Computed values

When stannite CdCu2GeTe4 (ε_biax = +2.4% in the (001) plane) is calculated with SOGGA, the ΔE vs. the undeformed cell is 5.375 meV atom⁻¹ and the average in-plane stress (tensile positive) is 1.318 GPa.
We ran PBEsol on orthorhombic Ga2ZnRh2La3 [Imm2] and found that its ΔEf is -0.58 eV atom⁻¹.
When trigonal Bi4Cd5Sr [P-3m1] (-0.5% uniaxial deformation along [11-20]) is calculated with HSE06, the DOS within ~0.2 eV of EF is 0.182 states/eV per atom.
We ran LDA on trigonal MoNbSi2C4 [P3m1] (remark: doubtful: it includes the strain energy of another functional's geometry) and found that its ΔEf is 0.25 eV atom⁻¹.
When In3Ga4AlSb8 [Pm] is calculated with PET-OMAD-S (machine-learned potential), the bulk modulus K is 45 GPa.
We ran r2SCAN on tetragonal InPd2Hf [P4/mmm] (+1.5% [100] uniaxial strain, lateral dimensions fixed) and found that its ⟨dNN⟩ is 2.844 Å, its shortest In–X distance (X in the first shell) is 2.963 Å and its maximum first-shell bond length around indium is 3.417 Å.
We ran HSE06 on triclinic Al12PtNi [P-1] and found that its ΔEf is -0.25 eV atom⁻¹.
We ran HSE06 on cubic Sn2Ir [Fm-3m] and found that its DOS within ~0.2 eV of EF is 0.349 states/eV per atom and its avg. Fermi velocity vF is 8.992 10⁵ m/s.